* AsC2InNb4 (space group P-6m2): r2SCAN ΔH_f -0.64 eV atom⁻¹
* Se8Zr5 (space group C2/m): r2SCAN bulk modulus K 60 GPa
* Ti2Te (space group Pnma): PBEsol bulk modulus K 118 GPa
* β-Na2NpO4: r2SCAN+U shear elastic modulus 33 GPa, modulus of elasticity 83 GPa
* TlMnTeO6 (space group P312): r2SCAN net spin moment 0.25 μB/atom
* Ge3Ti4V (space group P-31m), (0001) slab: r2SCAN (remark: on (0001), next to Ti) r2SCAN activation energy for dissociation of adsorbed N2 0.65 eV
* Co5FeGa4 (space group R-3m): r2SCAN cell volume per atom 11.6 Å³/atom
* A-site-ordered perovskite Cu3LaO12Ru4: r2SCAN ΔH_f -1.38 eV atom⁻¹
* NiAs-type palladium monotelluride, (10-10) slab: RPBE RPBE ΔE_ads(*H) 0.25 eV, RPBE ΔE_ads(*S) 0.63 eV, ΔE_H* − ΔE_S* (RPBE) -0.38 eV
* In2SeS2 (space group I41/amd): r2SCAN net spin moment 0.00 μB/atom
* AuNa2 (space group I4/mcm), (110) slab: r2SCAN surface formation energy 0.38 J/m^2
* Sb4V3 (space group C2/m): r2SCAN+rVV10 elongation of the equilibrium morphology 1.05, flatness of the Wulff construction 1.09, percentage area of the main crystallographic form in the equilibrium habit 26 %, average surface energy γ_avg of the Wulff particle 1.166 J/m^2, E_form (5 nm NP) -0.062 eV atom⁻¹, particle sphericity from the Wulff construction 0.94